DFT results

## AlSb (space group No. 8)
r2SCAN+rVV10 results
calculated electronic band gap: 0.48 eV
experimental value: AlSb (zincblende, F-43m): band gap 1.6 eV (0 K)

## VO (space group No. 194)
r2SCANh results
calculated electronic band gap: 3.06 eV

## Ti7WN8 (space group Fm-3m)
PBEsol results
calculated electronic band gap: 0.00 eV

## CuAlSi₂As₄ (space group No. 121)
HSE06 results
calculated electronic band gap: 0.69 eV